- Y5Tl3 (P63/mcm): r²SCAN V_zz at the Tl nucleus 39.6 ×10²¹ V/m², Tl quadrupolar asymmetry parameter η_Q 0.11
- KIrBeH6 (P312): r²SCAN V_zz at the K nucleus -3.08 ×10²¹ V/m², K quadrupolar asymmetry parameter η_Q 0.00, K NQCC (absolute value) 4.49 MHz, max. NQR freq. (K) 2.25 MHz, V_zz at the Be nucleus 0.64 ×10²¹ V/m², Be quadrupolar asymmetry parameter η_Q 0.00
- Ca2RhIr3Si4 (P-4m2): r²SCAN V_zz at the Ca nucleus 1.27 ×10²¹ V/m², Ca quadrupolar asymmetry parameter η_Q 0.19, Ca NQCC (absolute value) 1.25 MHz, max. NQR freq. (Ca) 0.266 MHz, V_zz at the Rh nucleus 5.79 ×10²¹ V/m², Rh quadrupolar asymmetry parameter η_Q 0.00
- βII-Li2FeSiO4: r2SCAN+U V_zz at the Si nucleus 0.28 ×10²¹ V/m², Si quadrupolar asymmetry parameter η_Q 0.70
- Ba2EuUO6 (P21/c): r²SCAN V_zz at the Ba nucleus -7.84 ×10²¹ V/m², Ba quadrupolar asymmetry parameter η_Q 0.05, Ba NQCC (absolute value) 44.7 MHz, max. NQR freq. (Ba) 22.4 MHz
- Ca8N4S (F-43m): r²SCAN V_zz at the N nucleus -0.92 ×10²¹ V/m², N quadrupolar asymmetry parameter η_Q 0.00, N NQCC (absolute value) 0.455 MHz, max. NQR freq. (N) 0.341 MHz, V_zz at the S nucleus 0.00 ×10²¹ V/m²
- LaCu2Zn2 (I4/mmm): r²SCAN V_zz at the La nucleus 3.84 ×10²¹ V/m², La quadrupolar asymmetry parameter η_Q 0.00, La NQCC (absolute value) 19.1 MHz, max. NQR freq. (La) 4.10 MHz, V_zz at the Cu nucleus -2.83 ×10²¹ V/m², Cu quadrupolar asymmetry parameter η_Q 0.00
- Hf2ZrNiRh2Al3 (Amm2): r²SCAN V_zz at the Hf nucleus 12.7 ×10²¹ V/m², Hf quadrupolar asymmetry parameter η_Q 0.25, Hf NQCC (absolute value) 1034 MHz, max. NQR freq. (Hf) 220 MHz, V_zz at the Zr nucleus 4.87 ×10²¹ V/m², Zr quadrupolar asymmetry parameter η_Q 0.44
- BaTb2Te4 (Pnma): r2SCAN+rVV10 V_zz at the Ba nucleus 1.01 ×10²¹ V/m², Ba quadrupolar asymmetry parameter η_Q 0.66, Ba NQCC (absolute value) 5.77 MHz, max. NQR freq. (Ba) 3.09 MHz
- KTl2Sc3F12 (R-3m): r²SCAN V_zz at the Sc nucleus -4.15 ×10²¹ V/m², Sc quadrupolar asymmetry parameter η_Q 0.21, Sc NQCC (absolute value) 22.1 MHz, max. NQR freq. (Sc) 4.71 MHz
- CoGa2GeO6 (C2/c): r2SCAN+U V_zz at the Co nucleus 10.6 ×10²¹ V/m², Co quadrupolar asymmetry parameter η_Q 0.45, Co NQCC (absolute value) 107 MHz, max. NQR freq. (Co) 22.6 MHz, V_zz at the Ga nucleus -5.51 ×10²¹ V/m², Ga quadrupolar asymmetry parameter η_Q 0.70
- In4Se5S (C2/m): r2SCAN+rVV10 V_zz at the S nucleus -2.63 ×10²¹ V/m², S quadrupolar asymmetry parameter η_Q 0.16, S NQCC (absolute value) 4.41 MHz, max. NQR freq. (S) 2.21 MHz
- Ra2NiTe3O12 (R-3m): r2SCAN+U V_zz at the Te nucleus -28.8 ×10²¹ V/m², Te quadrupolar asymmetry parameter η_Q 0.06
- Ca5Rh (C2/m): r²SCAN V_zz at the Rh nucleus 4.33 ×10²¹ V/m², Rh quadrupolar asymmetry parameter η_Q 0.56
- TlCaGaO4 (Cmcm): r²SCAN V_zz at the Tl nucleus 32.8 ×10²¹ V/m², Tl quadrupolar asymmetry parameter η_Q 0.77, V_zz at the Ca nucleus -0.81 ×10²¹ V/m², Ca quadrupolar asymmetry parameter η_Q 0.29, Ca NQCC (absolute value) 0.795 MHz, max. NQR freq. (Ca) 0.169 MHz
- Sc2CuSi3 (Fmmm): r²SCAN V_zz at the Cu nucleus -0.84 ×10²¹ V/m², Cu quadrupolar asymmetry parameter η_Q 0.15, Cu NQCC (absolute value) 4.45 MHz, max. NQR freq. (Cu) 2.23 MHz
- Cs2TlAsCl6 (P21/c): r2SCAN+rVV10 V_zz at the As nucleus 0.032 ×10²¹ V/m², As quadrupolar asymmetry parameter η_Q 0.62, As NQCC (absolute value) 0.244 MHz, max. NQR freq. (As) 0.129 MHz
- K2GaI3 (Immm): r2SCAN+rVV10 V_zz at the K nucleus 0.22 ×10²¹ V/m², K quadrupolar asymmetry parameter η_Q 0.84, K NQCC (absolute value) 0.325 MHz, max. NQR freq. (K) 0.180 MHz, V_zz at the Ga nucleus 0.48 ×10²¹ V/m², Ga quadrupolar asymmetry parameter η_Q 0.79
- KRa4F10 (I4/m): r²SCAN V_zz at the K nucleus 0.07 ×10²¹ V/m², K quadrupolar asymmetry parameter η_Q 0.00, K NQCC (absolute value) 0.103 MHz, max. NQR freq. (K) 0.052 MHz, V_zz at the Ra nucleus 8.68 ×10²¹ V/m², Ra quadrupolar asymmetry parameter η_Q 0.19
- AlP2O6F (C2/c): r²SCAN V_zz at the F nucleus 13.2 ×10²¹ V/m², F quadrupolar asymmetry parameter η_Q 0.05
- LaCoAl4Si2 (P4/mmm): r²SCAN V_zz at the Si nucleus 1.52 ×10²¹ V/m², Si quadrupolar asymmetry parameter η_Q 0.00
- RbCdSnCl5 (C2/c): r2SCAN+rVV10 V_zz at the Sn nucleus -8.76 ×10²¹ V/m², Sn quadrupolar asymmetry parameter η_Q 0.06
- Ra2MgBi2 (Ibam): r2SCAN+rVV10 V_zz at the Bi nucleus -11.1 ×10²¹ V/m², Bi quadrupolar asymmetry parameter η_Q 0.90, Bi NQCC (absolute value) 113 MHz, max. NQR freq. (Bi) 17.6 MHz
- Li2MgSbS4 (Imma): r²SCAN V_zz at the Mg nucleus 0.38 ×10²¹ V/m², Mg quadrupolar asymmetry parameter η_Q 0.25, Mg NQCC (absolute value) 1.84 MHz, max. NQR freq. (Mg) 0.545 MHz, V_zz at the Sb nucleus -8.91 ×10²¹ V/m², Sb quadrupolar asymmetry parameter η_Q 0.33